## Pd2Pt2Al (I4/mmm), +1% uniaxial strain along [100]
DFT (LDA) results
density of states within about 0.2 eV of the Fermi energy: 0.999 states/eV per atom

## TiNi4Au (F-43m), at 10 GPa
optB88-vdW results
density of states within about 0.2 eV of the Fermi energy: 0.635 states/eV per atom

## Sn$_2$TiS$_4$Se$_2$ (C2/m)
SG4 results
density of states within about 0.2 eV of the Fermi energy: 0.190 states/eV per atom

## L12 trinickel silicide, (110) plane strained biaxially by +1%
MS2 results
density of states within about 0.2 eV of the Fermi energy: 0.563 states/eV per atom
average v$_F$: 1.661 10⁵ m/s
energy difference ΔE with respect to the unstrained lattice: 3.099 meV atom⁻¹
mean biaxial stress (tension positive): 4.627 GPa

## RuNi$_3$ (Pm-3m), constrained to the RuPd$_3$ lattice
DFT-PBEsol results
density of states within about 0.2 eV of the Fermi energy: 1.511 states/eV per atom
average v$_F$: 2.099 10⁵ m/s
spin polarization near the Fermi level: -50.51 %
G$_{VRH}$: 41.91 GPa
E$_{Hill}$: 100.5 GPa
elastic tensor component C$_{11}$: 96.57 GPa

## Pd$_2$Te (P6$_3$/mmc)
r2SCAN+rVV10 results
density of states within about 0.2 eV of the Fermi energy: 0.593 states/eV per atom

## PdSe2 (P63/mmc)
r2SCAN+D3(BJ) results
density of states within about 0.2 eV of the Fermi energy: 0.525 states/eV per atom
total energy relative to the octahedrally coordinated 1T polytype: 287.4 meV atom⁻¹

## TaCo$_2$Ni (I-4m2), strained +1.5% in shear between [100] and [001]
WC results
density of states within about 0.2 eV of the Fermi energy: 0.869 states/eV per atom
average v$_F$: 2.245 10⁵ m/s
spin polarization near the Fermi level: -50.88 %
largest on-site spin moment: 0.926 Bohr magnetons